Computed values

CaAg2Ga2 (P4/nmm) by WC (remark: doubtful: it includes the strain energy of another functional's geometry) => formation energy from the elements -0.30 eV per atom
Pd3B2 (R-3c) by DFT-PBEsol => formation energy from the elements -0.19 eV per atom
ordered CrSn1.5Si0.5 (C2) by DFT-PBEsol (remark: not the ground state) => formation energy from the elements 0.34 eV per atom
Ba2Zn (I4/mmm) by PET-OMat-S (machine-learned potential) => formation energy from the elements -0.14 eV per atom
RhAg2F8 (C2/m) by DFT-r2SCAN (remark: doubtful: it relaxed to a cell whose proportions differ from the given one's by over 8%) => formation energy from the elements -1.47 eV per atom
Li3YAs2 (P-3m1) by vdW-DF3-opt2 (remark: doubtful: it includes the strain energy of another functional's geometry) => formation energy from the elements -1.07 eV per atom
LiCdInTeSe2 (P1) by r²SCAN+D4 => formation energy from the elements -0.85 eV per atom
AgFeI4 (I-4) by DFT-r2SCAN (remark: not the ground state) => formation energy from the elements -0.51 eV per atom
Zr3N4 (R-3m) by DFT-PBEsol => formation energy from the elements -1.64 eV per atom
HfCoPt2 (P4/mmm) by PET-OMat-S (machine-learned potential) => formation energy from the elements -0.84 eV per atom
Pd5AgZn4 (P4/mmm) by SG4 (remark: doubtful: it includes the strain energy of another functional's geometry) => formation energy from the elements -0.48 eV per atom
Tl3In2I5 (C2/m) by DFT (LDA) (remark: doubtful: it includes the strain energy of another functional's geometry) => formation energy from the elements -0.75 eV per atom
Al6P5As (C2) by SCAN+rVV10 (remark: doubtful: it includes the strain energy of another functional's geometry) => formation energy from the elements -0.71 eV per atom
LuBiO4 (P21/c) by DFT-PBEsol => formation energy from the elements -2.08 eV per atom
Mn2Ga2Se5 (P-3m1) by rVV10 (remark: not the ground state) => formation energy from the elements -0.43 eV per atom
Ba2LaAg6 (P6/mmm) by MACE-MPA-0 (machine-learned potential) => formation energy from the elements -0.27 eV per atom
SrScSn (P4/nmm) by DFT-r2SCAN => formation energy from the elements -0.68 eV per atom
ordered BaSi0.25Ge1.75 (R3) by PET-OMAD-S (machine-learned potential) => formation energy from the elements -0.52 eV per atom
Ge3Si4C3 (Cm) by DFT-r2SCAN => formation energy from the elements 0.23 eV per atom
Sr6Ga5N (R-3c) by vdW-DF2 (remark: doubtful: it includes the strain energy of another functional's geometry) => formation energy from the elements -0.62 eV per atom
YSc2Al (P4mm) by WC (remark: doubtful: it includes the strain energy of another functional's geometry) => formation energy from the elements -0.19 eV per atom
MnTiF6 (Fm-3m) by WC (remark: doubtful: it includes the strain energy of another functional's geometry) => formation energy from the elements -2.97 eV per atom
LaPdPt3Al3 (P2/m) by DFT-PBEsol => formation energy from the elements -1.00 eV per atom
Pt8Ag (P-31m) by MS1 (remark: doubtful: it includes the strain energy of another functional's geometry) => formation energy from the elements 0.04 eV per atom